Computed values

* Sr3LaMnCrO8 [Amm2, No. 38]: r²SCAN+U rms displacement along one axis at 0 K (Sr) 0.037 Å, rms displacement along one axis at 0 K (La) 0.033 Å, rms displacement along one axis at 0 K (Mn) 0.034 Å, rms displacement along one axis at 0 K (Cr) 0.035 Å, rms displacement along one axis at 0 K (O) 0.058 Å